DFT results

[RPBE on r2SCAN geometries] CuPd (space group Pm-3m), slip by [001] on (110) (remark: not checked against measurements): unstable SFE with out-of-plane relaxation only = 833 mJ/m²
[harmonic transition-state theory on RPBE//rev-vdW-DF2] loss of one H atom from adsorbed Rh(CH2CHCHCH2) to the Rh(111) surface, leaving Rh(CH2CHCCH2)* and H*: log10 of the rate constant of the forward reaction in s⁻¹ at 200 °C = 5.8, log10 of the rate constant of the forward reaction in s⁻¹ at 300 °C = 7.0, log10 of the rate constant of the forward reaction in s⁻¹ at 400 °C = 7.8, log₁₀(k_−1/s⁻¹), reverse step, per site with θ = 1 for each reacting adsorbate, T = 300 °C = 8.2